Simulation summary

1. (1 1 0)-oriented TiTaGe2Si2 surface in F222, 8.4-Å-thick slab: GGA-PBEsol workfunction 4.26 eV
2. In, thin (110)-oriented layer, ≈13-Å-thick layer: PW91 workfunction 3.82 eV
3. NiAu intermetallic in P4/mmm, (1 1 0) face, 6.3-Å-thick slab: GGA-PBE workfunction 5.12 eV
4. hafnium nickel silicide (HfNi2Si2) in I4/mmm, (1 0 0) face, 3.8-Å-thick slab: RPBE workfunction 4.30 eV
5. silver palladium oxide (Ag2PdO2) in Immm, (0 1 0) face, 11.4-Å-thick slab: LAK workfunction 4.88 eV
6. europium oxide (EuO), thin (110)-oriented layer, ≈9-Å-thick layer: r²SCAN workfunction 2.48 eV
7. SbVSe4 in P2/m, nanosheet, 2-layer slab: PBE+D3(BJ) workfunction 5.31 eV
8. Al3Sn in I4/mmm, (100) surface, 4.3 Å film: revPBE+SOC workfunction 4.33 eV
9. eta-Hf3N2 in R-3m, (11-20) surface, 9.6 Å film: r²SCAN workfunction 3.18 eV
10. (0 0 1)-oriented B1 GeC surface, 6.5-Å-thick slab: r²SCAN (remark: doubtful) workfunction 4.72 eV
11. YGa2 intermetallic in P6/mmm, (11-20) face, 8.5-Å-thick slab: GGA-PBEsol workfunction 4.17 eV
12. CuAuSn intermetallic, thin (001)-oriented layer, approx. thickness 13 Å, Sb instead of the outermost Sn: GGA-PBE workfunction 4.62 eV